DFT results

compound  space group  system  theory  remark  result
NiCuZn4Se8  F-43m  -  DFT-r2SCAN  -  volume 20.4 A^3/atom
InNa3P2O8  C2/m  germanium substituting for phosphorus, substitution level 1/8  r2SCAN0  doubtful  calculated max. energy gap near E_F 3.679 eV
Y8GeTe3Se3  R-3m  iodine substituting for tellurium, substitution level 1/6  optPBE-vdW  -  density of states within about 0.4 eV of the Fermi energy 0.475 states/eV per atom
Co2RhMgC  P4/mmm  -  DFT-PBEsol  -  cell length a 3.746 Å; c-axis lattice parameter 4.006 Å
IrMn2N  P-6m2  (11-20) slab, thickness t = 11.9 Å  DFT-r2SCAN  doubtful  largest single-site spin moment (m_max) 3.585 μB
Ru2CeP2  I4/mmm  neutral vacant cerium site, 25 atoms per supercell  DFT-PBEsol  -  density of states within about 0.4 eV of the Fermi energy 1.379 states/eV per atom; spin polarization near the Fermi level 11.75 %; cell spin magnetic moment 0.675 μB; largest single-site spin moment (m_max) 0.155 μB
Ag4Cl3Br  I-42m  sulfur substituting for chlorine (site 2 of 2), substitution level 1/12  DFT-HSE06  -  calculated max. energy gap near E_F 1.917 eV; calculated ε(lowest unoccupied) − ε(highest occupied) 0.000 eV
Bi2In6Au  P2/m  (110) slab, thickness t = 7.6 Å  r2SCAN+rVV10  -  electron work function 4.03 eV
Mo3VGe5Si3  Pm  neutral vacant silicon site (next to 2 Ge, 2 Mo and 2 V), 24 atoms per supercell  DFT (LDA)  -  density of states within about 0.4 eV of the Fermi energy 0.502 states/eV per atom
VTa2O6  C2/m  neutral vacant tantalum site, 36 atoms per supercell  DFT-PBEsol  doubtful  calculated max. energy gap near E_F 2.233 eV
Ti4BN2  Cmcm  -  MVS  -  density of states within about 0.4 eV of the Fermi energy 0.434 states/eV per atom
CoGaGe  F-43m  (110) surface, 7.9 Å film  DFT (LDA)  -  electron work function 4.68 eV